Calculated properties

With r2SCAN+rVV10, we obtain for Sc5As4Te in Immm a volume of 21.2 Å³/atom.

Calculations on chalcopyrite BeGeAs2 with r2SCAN+rVV10 yield a lattice thermal conductivity in its best direction at 300 K by the Boltzmann equation in r2SCAN of 47.61 W/(m K).

With r2SCAN+rVV10, we obtain for icosahedral boron arsenide (B6As) a volume of 9.2 Å³/atom.

With DFT-r2SCAN, we obtain for the scandium titanium nitride Sc4TiN5 in I4/mmm a phonon-limited resistivity at 300 K along the best direction in r2SCAN, with any correction for spin-orbit coupling of 25.42 μΩ cm.

Calculations on La2Ti2O7 in Cmc21 with DD-r2SCANH with spin-orbit coupling yield an excess of the least direct gap over the band gap by DD-r2SCANH of 0.15 eV.

Calculations on the (015) face of vanadium tungsten boride VW2B4 in Immm with DFT-r2SCAN yield a surface energy of 2.35 J/m2.

With DFT-r2SCAN, we obtain for the (112) face of Ti-Mo-Re compound Ti4MoRe5 in P4/mmm a surface energy of 3.32 J/m2.

With DFT-r2SCAN, we obtain for the zirconium titanium germanide ZrTi2Ge in I-4 a volume of 18.4 Å³/atom.

Calculations on Ti4N5 in I4/m (double counting: following, bands: pbesol, kelvin: 600, wavelength: 5000) with PBEsol+DMFT at 600 K with no U on the anions yield a paramagnet's gap in DMFT's optics of 0.0 eV, a reflectance at 5000 nm by DMFT of 91 %, an absorption coefficient at 5000 nm by DMFT of 31.0 per μm, a weight of the conductivity under 0.5 eV by DMFT, as a share of the bands' of 92 %, a solar absorptance of a metal's flat surface by DMFT of 61.5 % and a daylight transmittance of a metal's 10 nm film by DMFT of 38 %.

With r2SCANh, we obtain for BeHgGe2As4 in I-4 a calculated band gap of 0.95 eV.

With BSE on r2SCAN, we obtain for Sr14Nb6O29 in P1 a linear dichroism of the O K edge of 2.40 Mb and a depth of the O K edge's first peak under the conduction band by the Bethe-Salpeter equation of 1.7 eV.

Calculations on the bismuth cadmium oxide Bi4CdO9 in P2/c with DFT-r2SCAN yield a density of 8.81 g/cm³, an energy above competing phases of 32 meV/atom and a cohesive energy of 3.65 eV/atom.

With DFT-HSE06, we obtain for InGeCl3 in R3c a calculated band gap of 4.32 eV.

Calculations on the Sr-Pt-Ga compound Sr2PtGa in Amm2 with rev-vdW-DF2 yield a net magnetic moment of 0.00 μB/atom.

Calculations on the thulium tantalum silicide TmTaSi in P4/nmm with DFT-r2SCAN yield a volume of 20.0 Å³/atom.

With r2SCAN+rVV10, we obtain for the molybdenum nickel silicide Mo12NiSi3 in Pmmm a ratio of the second-greatest to the greatest of the three principal plasma energies of 0.99, a share of sunlight that a flat surface absorbs of 35 %, a transmittance of daylight through a film 10 nm thick of 12 %, a plasmonic quality −ε1/ε2 at 633 nm of 0.00, a reflectance at 633 nm of 62 % and a contrast of the reflectance between polarisations at 633 nm of 2 points.

With r2SCAN, harmonic, we obtain for TlGaTe2 in I4/mcm (element: Tl) a root-mean-square displacement of Tl along one axis at 298 K by r2SCAN of 0.253 Å.

Calculations on NaTaSiO5 in C2/c with DD-RSH-CAM with spin-orbit coupling yield a calculated excess of the least direct gap over the band gap by DD-RSH-CAM of 0.00 eV.

Calculations on MoTeSe in P-3m1 with rev-vdW-DF2 yield a density of 7.32 g/cm³ and an energy above competing phases of 27 meV/atom.

With r2SCAN+rVV10, we obtain for Al2CS in P-3m1 a formation energy of -0.73 eV/atom.

Calculations on ScIn2S4 in R-3m with r2SCAN with the coupling to phonons yield a Sommerfeld coefficient γ in r2SCAN of 18.77 mJ/(mol K²).

Calculations on BiGaS3 in P21/m with r2SCAN's bands fitted to HSE06's (with spin-orbit coupling) yield a band gap of the bands used, in HSE06 with spin-orbit coupling of 1.82 eV.

With r2SCAN+U, we obtain for the yttrium bismuth chromium oxide YBiCr2O8 in F222 a net magnetic moment of 0.17 μB/atom.

With Boltzmann equation in r2SCAN+rVV10, with S's mass set to 79, we obtain for orthorhombic PdS2 in Pbca (temperature: 300, mass of: S, mass: 79.0) a share of the lattice thermal conductivity that is tunnelling between modes at 300 K by the Boltzmann equation in r2SCAN, with one element's mass changed of 0.52 %, a share of the heat-carrying phonons' scattering that is by four-phonon collisions at 300 K by the Boltzmann equation in r2SCAN, with one element's mass changed of 8.2 %, a free path beyond which half of the heat is carried at 300 K by the Boltzmann equation in r2SCAN, with one element's mass changed of 58.7 nm, a lattice thermal conductivity along a at 300 K by the Boltzmann equation in r2SCAN, with one element's mass changed of 21.29 W/(m K), a lattice thermal conductivity along b at 300 K by the Boltzmann equation in r2SCAN, with one element's mass changed of 26.09 W/(m K) and a lattice thermal conductivity along c at 300 K by the Boltzmann equation in r2SCAN, with one element's mass changed of 1.70 W/(m K).

Calculations on BaSbAs in P2_1/m with DFT-r2SCAN yield a volume of 33.0 Å³/atom.

Calculations on SrZnOTe in P63mc with DFT-r2SCAN yield a net magnetic moment of 0.00 μB/atom.

Calculations on the copper beryllium gallium selenide CuBeGaSe3 in Cm with DFT-r2SCAN yield a net magnetic moment of 0.00 μB/atom.

With DFT-HSE06, we obtain for TiSi2O6 in C2/c a volume of 11.7 Å³/atom.

Calculations on the iridium vanadium oxide IrVO5 in Pnma with r2SCAN+U yield a calculated band gap of 0.00 eV.

With DFT-PBEsol, we obtain for the indium telluride InTe in I4/mcm a formation energy of -0.25 eV/atom. In experiments on it, the formation enthalpy is -17.2 kcal/mol (298 K).

Calculations on Ca2Al3O6F in P-1 with r2SCAN+rVV10 yield a bulk modulus of 95 GPa.

With DFT-HSE06, we obtain for Tl4SiS4 in Cc a volume of 30.0 Å³/atom.